First-principles data

According to r2SCAN, YRhGe (Cmcm, orthorhombic) has a colour CIELAB (L*) of 80, a colour CIELAB (a*) of -3, a colour CIELAB (b*) of 5 and a colour CIELAB (C*) of 6.
According to r2SCAN, Y3AuIn2 (P4/mmm) has a colour CIELAB (L*) of 79, a colour CIELAB (a*) of 0.00, a colour CIELAB (b*) of -1 and a colour CIELAB (C*) of 1.
According to r2SCAN, YZn11Si (C2/m, monoclinic) has a colour CIELAB (L*) of 87, a colour CIELAB (a*) of -1, a colour CIELAB (b*) of -1 and a colour CIELAB (C*) of 1.
At the r2SCAN level, MnPd4Pt4 (I4/mmm, tetragonal) shows a colour CIELAB (L*) of 84, a colour CIELAB (a*) of 1, a colour CIELAB (b*) of 4 and a colour CIELAB (C*) of 4.
At the r2SCAN level, AcAmN2 (R-3m, rhombohedral) shows a colour CIELAB (L*) of 63, a colour CIELAB (a*) of -6, a colour CIELAB (b*) of 5 and a colour CIELAB (C*) of 8.
At the r2SCAN level, La2Pt4AgSb3 (P-4m2) shows a colour CIELAB (L*) of 74, a colour CIELAB (a*) of 0.00, a colour CIELAB (b*) of 0.00 and a colour CIELAB (C*) of 0.00.
According to r2SCAN, LaY3Al8 (R3m, rhombohedral) has a colour CIELAB (L*) of 83, a colour CIELAB (a*) of -1, a colour CIELAB (b*) of 5 and a colour CIELAB (C*) of 5.
At the r2SCAN level, Ag5AtF4 (C2/m, monoclinic) shows a colour CIELAB (L*) of 53, a colour CIELAB (a*) of 2, a colour CIELAB (b*) of -6 and a colour CIELAB (C*) of 6.